First-principles data

Within MACE-MPA-0 (machine-learned potential), Cu2Th (P6/mmm) is found to have an elastic tensor component C44 of 31.30 GPa, an isotropic Poisson ratio (VRH) of 0.359, a polycrystalline longitudinal elastic wave velocity vl of 3.771 km/s, a vt (polycrystal) of 1.770 km/s and a Debye temperature from elastic constants of 219.6 K.
BiCuOSe (P4/nmm) (-2% biaxial strain in the (110) plane) was studied in GGA-PBEsol (remark: without LO-TO splitting), where its highest optical phonon frequency at Γ equals 446 cm^-1.
Within r2SCANh, Al2O6PbZr (R32) is found to have a calculated Eg (direct) of 3.956 eV.
LaLuO3 (P3m1) was studied in GGA-PBEsol (remark: doubtful: it includes the strain energy of another functional's geometry), where its formation energy equals -3.5 eV atom⁻¹.
Within GGA-PBEsol, C2HfTa (R-3m) is found to have an a-axis lattice constant of 3.190 Å, a cell length c of 15.69 Å, a crystal density of 13.82 g/cm3 and a mean nearest-neighbour (NN) spacing of 2.245 Å. Experimentally, Ta0.5Hf0.5C (alloy, rock salt, Fm-3m) has a density of 13.6 g/cm³ (X-ray diffraction).
ordered PtNiSi0.5Ge1.5 (Pm) was studied in PET-OMat-S (machine-learned potential) (remark: without LO-TO splitting), where its highest optical phonon frequency at Γ equals 406 cm^-1.
ordered Hf0.5Ti0.5O2 (P2/c) (+0.5% uniaxial strain along [001]) was studied in MACE-MPA-0 (machine-learned potential), where its cell volume per atom equals 11 Å³/atom.
Within rigid-ion Morse (force field), O4SiTi (Cmmm) is found to have a cell volume per atom of 9 Å³/atom.
C3HfTaV (P-3m1) (-1.6% uniaxial strain along [0001]) was studied in GGA-PBE, where its average strain perpendicular to the loading direction equals 0.389 %.
Within TPSS, O4TiV (P21/c) (-1.5% biaxial strain in the (001) plane, other dimensions held) is found to have an average DOS within approximately ±0.4 eV of the Fermi level of 0.348 states/eV per atom, a spin polarization P close to the Fermi level of 96.74 % and a highest spin magnetic moment among all atomic sites of 0.951 μB.
cubic Br3CsPb (+1% uniaxial strain along [110]) was studied in GGA-PBE, where its strain energy equals 0.188 meV per atom and its σ (uniaxial, tension positive) equals 0.145 GPa.
ordered Ba0.5Ca0.5CrO3 (P4/mmm) was studied in GGA-PBE (remark: not the ground state; doubtful: it includes the strain energy of another functional's geometry), where its formation energy equals -2.4 eV atom⁻¹.
BaHfO6Ti2 (R32) (at 6 GPa) was studied in GGA-PBEsol, where its magnetization M equals 0.1 μ_B/atom.
ordered W0.5Mo0.5S0.75Te1.25 (Pm) was studied in PET-OMat-S (machine-learned potential) (remark: doubtful: it includes the strain energy of another functional's geometry), where its formation energy equals -0.4 eV atom⁻¹.
Sn2Si3 (Imm2) (+1% biaxial strain in the (100) plane, other dimensions held) was studied in GGA-PBEsol, where its mean nearest-neighbour (NN) spacing equals 2.471 Å, its distance from silicon to the closest atom in its first coordination shell equals 2.363 Å and its longest center-to-vertex distance in the Si coordination polyhedron equals 2.621 Å.
Within MACE-MPA-0 (machine-learned potential), Au2O4SnSr (P-3m1) is found to have a Hill-averaged shear modulus GH of 17.89 GPa, a polycrystalline Young's modulus (Hill) of 48.63 GPa, an elastic tensor component C11 of 67.94 GPa, an elastic tensor component C12 of 34.41 GPa, an elastic tensor component C13 of 48.47 GPa and an elastic tensor component C33 of 175.9 GPa.
Within GGA-PBEsol, HfSiTi (P63/mmc) (+2.4% biaxial strain in the (0001) plane, other dimensions held) is found to have a mean nearest-neighbour (NN) spacing of 2.699 Å, a distance from hafnium to the closest atom in its first coordination shell of 2.787 Å and a longest center-to-vertex distance in the Hf coordination polyhedron of 2.999 Å.
Within GGA-PBEsol, NbO4Sc (P-4m2) (on the lattice of YNbO4) (remark: doubtful) is found to have an average electron effective mass of 0.61 mₑ.
ordered Mg0.5Zn0.5Cl2 (C2/m) was studied in PBE+D3(BJ) (remark: without LO-TO splitting), where its highest optical phonon frequency at Γ equals 325 cm^-1.
MgReSbBi (I4/mmm) was studied in LAK, where its calculated energy gap equals 0.0 eV.
N7Sc6Y (Immm) was studied in r2SCAN meta-GGA, where its calculated Eg (direct) equals 0.672 eV.
Within mBJ, AlBGaN3 (P3m1) (at 5 GPa) is found to have an average electron effective mass of 0.44 mₑ.
C2Ge4PbSi5 (Pm) was studied in PET-MAD-S 1.6 (machine-learned potential), where its formation energy equals 0.3 eV atom⁻¹.
cubic O2Zr was studied in PET-OMat-S (machine-learned potential), where its total energy with respect to the P21/c structure equals 69.53 meV per atom.
Within PET-OMat-S (machine-learned potential), Al2Pt (Fm-3m) (on the lattice of PtIn2) (remark: without LO-TO splitting) is found to have a highest optical phonon frequency at Γ of 151 cm^-1.
GaPb2Pd3 (R-3m) was studied in PET-MAD-S 1.6 (machine-learned potential), where its lowest zone-center optical phonon frequency (negative if imaginary) equals -33.69 cm^-1.
Within rev-vdW-DF2, W2SeTe3 (Pm) (+3% uniaxial strain along [010]) is found to have a cell volume per atom of 25 Å³/atom.
SiTi (Cmmm) (at 7.5 GPa) was studied in GGA-PBE, where its calculated energy gap equals 0.0 eV. In experiments on SiTi (Pnma) at ambient pressure, the band gap is 0 eV (metallic, no gap).
Within rev-vdW-DF2, ordered Mg0.25Cd0.25Zn0.5O (P4mm) is found to have a formation energy of -1.4 eV atom⁻¹.
ordered AgCl0.5Br0.5 (R-3m) was studied in SevenNet-0 (machine-learned potential), where its elastic tensor component C44 equals 4.27 GPa, its isotropic Poisson ratio (VRH) equals 0.447, its polycrystalline longitudinal elastic wave velocity vl equals 2.873 km/s, its vt (polycrystal) equals 0.890 km/s and its Debye temperature from elastic constants equals 105.0 K.
Within GGA-PBEsol, high-temperature clinoenstatite (MgO3Si) (C2/c) (+2% uniaxial strain along [010], other dimensions held) is found to have a mean nearest-neighbour (NN) spacing of 1.708 Å, a distance from magnesium to the closest atom in its first coordination shell of 2.029 Å and a longest center-to-vertex distance in the Mg coordination polyhedron of 2.344 Å.
Within DFT-LDA, ScRh3Co3P4 (Pm) (-3.6% uniaxial strain along [010]) is found to have an average DOS within approximately ±0.4 eV of the Fermi level of 0.596 states/eV per atom.